DFT results

| formula | symmetry | case | method | mean density of states in a window of roughly ±0.2 eV centred on EF [states/eV per atom] |
|---|---|---|---|---|
| hexagonal PPdSr(11-20) slab | P-6m2 | 8.2-Å-thick slab | PBEsol | 0.701 |